1. tetragonal TaNb₁₄Ga in #123: r2SCAN average volume of tantalum atoms by Bader partitioning 18.8 Å^3, average volume of niobium atoms by Bader partitioning 17.7 Å^3, average volume of gallium atoms by Bader partitioning 19.0 Å^3
2. monoclinic Ni₂RuRh in #8: r2SCAN volume 12.1 Å3/atom
3. tetragonal BaCo₂AsP in #107: HSE06 largest sphere-integrated Co moment magnitude 1.07 μB
4. orthorhombic Sc₅Ge₂Sb₂ in #64: r2SCAN G-modulus 45.4 GPa, modulus of elasticity 114 GPa, Poisson's ratio 0.25, density ρ 5.15 g/cm³, inverse volume compressibility 76.9 GPa, universal anisotropy factor AU 0.36